Simulation summary

| formula | symmetry | method | remark | formation energy from the elements [eV per atom] |
|---|---|---|---|---|
| In2CTe | R3m, rhombohedral | GGA-PBE | - | 0.5 |
| Sn5ZnO6 | Pm, monoclinic | r²SCAN | doubtful: it includes the strain energy of another functional's geometry | -1.4 |
| Pd3Au2CuSn6 | P-3m1, trigonal | SevenNet-0 (machine-learned potential) | - | -0.3 |
| Mg3Cd2ZnSe6 | Cm, monoclinic | LAK | doubtful: it includes the strain energy of another functional's geometry | -1.1 |